Simulation summary

carbon-doped HfO₂ in the polar Pca2_1 phase, C on 6.25% of cation sites, stress-free, one quasi-random Hf30C2O64 cell, single domain, axis 1 the long one and 3 along the polarization as counted from fluorite by HSE06 (remark: not checked against measurements) -> 33 component of the piezoelectric strain tensor d -0.1 pm/V, 31 component of the piezoelectric strain tensor d -4.2 pm/V, 32 component of the piezoelectric strain tensor d -1.7 pm/V, 15 component of the piezoelectric strain tensor d -4.1 pm/V, 24 component of the piezoelectric strain tensor d 4.8 pm/V, film piezoelectric modulus d33,f under substrate clamping, along c -1.74 pm/V
non-crystalline Al₂O₃ carrying 7.2 OH per nm² of surface, C atom (in C2H4O; bonded to H, O and C, and to O of the surface) of reacted MeCHO (bonded to the surface, from which H2O came loose), coverage 0.90 per nm² by r2SCAN ΔSCF on r2SCAN+rVV10 geometries (remark: one small patch, and a learned potential made the glass; the surface is metastable, as it has a lower form; other products may be lower) -> EB(C 1s) (adsorbate-free surface E_vac = 0, calibrated to one experimental line) 292.73 eV
4H-SiC, P–H defect pair (P_C–Hᵢ), 4H polytype, charge 0, Cs symmetry, atom: the defect's H, with 3 Si as neighbours by r²SCAN -> Einstein wavenumber ν̃_E in the stiffest direction with the remaining atoms held fixed 1992 cm^-1, middle principal Einstein frequency of the atom with the rest of the lattice held fixed 1425 cm^-1, ν̃_E (softest axis, all other atoms fixed) 1313 cm^-1
Ge (Fd-3m), recoiling Ge atom, bonded to 4 Ge, 144-atom cell at 0 K, kicked along [-1 -0.48 0.9], 16° from pointing at a bonded neighbour, on a line that passes 0.7 Å from the Ge atom 2.4 Å ahead, one trajectory after a recoil of 13.1 eV by r2SCAN molecular dynamics -> potential energy relative to the perfect crystal at 59.84 fs 5.90 eV, potential energy relative to the perfect crystal at 91.49 fs 9.26 eV, potential energy relative to the perfect crystal at 134.33 fs 10.59 eV, potential energy relative to the perfect crystal at 201.83 fs 11.19 eV, potential energy relative to the perfect crystal at 301.31 fs 8.21 eV, potential energy relative to the perfect crystal at 443.45 fs 8.92 eV
NO₃⁻ binding to [Ga(H₂O)₆]³⁺ in water (giving [Ga(NO₃)(H₂O)₅]²⁺ + H₂O), ligand, in any protonation state: nitrate by ωB97M-V/C-PCM//B3LYP-D4 with no outer waters (remark: the same calculation in ωB97M-V/SMD missed its lab check) -> log K for binding at 25 °C 7.6
a free-standing (100) film of 6 cation layers cut from polar orthorhombic (Pca21) Hf0.5Zr0.5O2, polar axis c, Hf and Zr in alternate planes, at -1.5% biaxial strain, bare by r2SCAN+rVV10 (remark: not checked against measurements) -> mean bond distance from O to its 2 nearest-neighbor cations at the surface the polarization points toward 2.01 Å, average Bader charge of 2-fold coordinated O on the positive polar surface -1.27 e, mean bond distance from O to its 3 nearest-neighbor cations at the surface the polarization points toward 2.06 Å, average Bader charge of 3-fold coordinated O on the positive polar surface -1.30 e, mean bond distance from O to its 4 nearest-neighbor cations at the surface the polarization points toward 2.21 Å, average Bader charge of 4-fold coordinated O on the positive polar surface -1.34 e
CH₂NH* dissociation into CH₂N* and H* on the Si-terminated C49-TiSi₂(021) surface (a < c < b) by harmonic transition-state theory on optB88-vdW//rev-vdW-DF2 (remark: the same calculation in rev-vdW-DF2 missed its lab check on barriers) -> log10 of the reverse reaction rate per site in s⁻¹ at unit coverages and 300 °C 2.8, log10 of the reactive sticking probability at 300 °C 0.0
1T-HfS2 (P-3m1), interstitial P by HSE06 (remark: the guest may have taken a host atom's site) -> nearest-neighbour P–S distance, charge state +3 2.13 Å
AlNi (Pm3̄m), (6 5 1̄) surface plane, unreconstructed, vicinal to (110) by RPBE on rescaled PBEsol geometries (remark: not checked against measurements) -> surface energy γ 1.56 J/m^2
α-cristobalite SiO₂(101) with 4.9 × 10¹⁴ F atoms per cm², 1.63 nm² cell by HSE06//r2SCAN+rVV10 -> valence band maximum of the slab's upper half relative to vacuum -10.31 eV, CBM of the slab's upper half vs. vacuum -2.06 eV
the gas-phase dissociation SnMeBr2 → SnMeBr + Br by CCSD(T)//ωB97X-D3(BJ) (remark: not checked against measurements) -> bond strength (BDE, 0 K) 1.93 eV
amorphous In-Ga oxide (In:Ga = 1:5), O atom (bonded to 2 In and 1 Ga; 1.67 Å from the defect) at an O vacancy holding two H (charge +2; as one H on metal and a hydroxyl; the missing O was bonded to 1 In and 3 Ga; nearest metals Ga at 1.9 Å, Ga at 2.2 Å, Ga at 2.3 Å, In at 2.5 Å and Ga at 3.6 Å) by HSE06 on r2SCAN geometries (remark: such values missed their lab check; a learned potential made the glass) -> electric quadrupole coupling constant C_Q of the O-17 nucleus 4.34 MHz
CH₂OH_ads → HCHO_ads + H_ads on silicon-terminated NiSi₂(111) by harmonic transition-state theory on optB88-vdW//rev-vdW-DF2 (remark: the same calculation in rev-vdW-DF2 missed its lab check on barriers) -> base-10 logarithm of the forward reaction rate constant in s⁻¹ at 200 °C 3.7, base-10 logarithm of the forward reaction rate constant in s⁻¹ at 300 °C 5.1, base-10 logarithm of the forward reaction rate constant in s⁻¹ at 400 °C 6.1, log10 of the reverse reaction rate per site in s⁻¹ at unit coverages and 300 °C 2.1
bare (100)-oriented silicon surface with asymmetric dimers in a primitive (2×2) pattern, surface Si atom (bonded to 3 Si, and to C of the adsorbate; 0.3 Å below the adsorbate-free surface's top heavy atom; one of 2 alike) beside intact adsorbed aniline, coverage 0.85 per nm² by r2SCAN+rVV10 -> length of the Si–Si bond 2.38 Å, Si–C bond length to the adsorbate 2.00 Å
reaction Mo(CO)* → Mo* + CO* on Si-terminated Mo₃Si(110) by rev-vdW-DF2 (remark: this method missed its lab check; an earlier saddle may be higher) -> energy barrier for the surface reaction from the adsorbed initial state 0.35 eV
GaN (P63mc), Fe on Ga's site at the threading edge (a-type) dislocation, Burgers vector 1/3⟨11-20⟩, line along [0001], glide plane (1-100), core structure: 5/7 ring, one defect per 10.4 Å of line by dielectric-dependent r2SCAN hybrid on r2SCAN geometries (remark: the same calculation in r2SCAN missed its lab check in Si) -> binding energy to the dislocation, positive if they attract, Fermi level 51% of the way up the gap, charge +1 at the core and 0 in the bulk 0.91 eV